Calculated properties

Compound, Case, Functional, Remark, Frozen-host frequency of the lowest-lying of the three vibrational modes of the nitrogen atom [cm^-1], "N local vibrational mode (LVM) frequency, middle of three, host frozen [cm^-1]", Frozen-host frequency of the hardest of the three vibrational modes of the nitrogen atom [cm^-1]
subsurface interstitial N under the Mo(111) surface, "the most weakly bound atom of an adsorbed layer of 9.7 N atoms/nm² (5 per cell), with the others left on the surface, most stable site up to 2.15 Å deep", rev-vdW-DF2, "the layer reconstructs the surface, and other reconstructions may be lower; metastable, as a structure with one of the layer's atoms under the surface lies lower", 434, 452, 662
subsurface interstitial N in stepped Rh(211), "7 N* per cell, areal density 9.9 nm⁻², weakest-binding one moved to its minimum-energy site 2.15–4.3 Å under the surface, other N* staying adsorbed", rev-vdW-DF2, "metastable, as a structure with another adatom moved lies lower", 599, 602, 694
N absorbed interstitially just under the Si-terminated NbSi2(10-12) surface, "nitrogen overlayer of 4.9 atoms/nm² (5 per cell), most loosely bound atom at its most stable interstitial site within a depth of 2.15 Å, others left adsorbed", rev-vdW-DF2, -, 380, 494, 628
interstitial nitrogen impurity just beneath the (111) face of platinum, "nitrogen overlayer of 10.6 atoms/nm² (5 per cell), most loosely bound atom at its most stable interstitial site within a depth of 2.15 Å, others left adsorbed", rev-vdW-DF2, -, 534, 605, 632